| Formula | Symmetry | Case | Theory | Remark | Result |
|---|---|---|---|---|---|
| Cu4Y4O4SSe3 | P4mm, no. 99 | - | optB86b-vdW | - | hole conductivity effective mass (directional harmonic mean) 0.606 mₑ |
| SnCo2Fe8Ge | I4/mmm, no. 139 | - | r²SCAN+rVV10 | - | theoretical band-gap energy 0.00 eV |
| Cd2MgS2Se | Imm2, no. 44 | - | DFT-PBEsol | without LO-TO splitting | highest phonon wavenumber at q = 0 (without LO–TO splitting) 331 1/cm |
| WTa3 | Fm-3m, no. 225 | lattice fixed to that of V3W | DFT-HSE06 | - | lowest optical phonon frequency at Γ (imaginary shown as negative) 223.0 1/cm |